Simulation summary

| formula | symmetry | case | theory | remark | conduction band minimum below the vacuum level [eV] |
|---|---|---|---|---|---|
| O2PbSn | P4/nmm | free-standing 2D crystal, 3 layers | revPBE+D3(BJ) | doubtful | 2.59 |
| MgCdSe2 | P3m1 | (11-20) surface, 8.6 Å film | LDA | - | 4.30 |
| MnPS3 | - | sheet | PBE | - | 5.16 |
| Pb2SSe | P2/m | (110) surface, 3.7 Å film | LDA | - | 3.84 |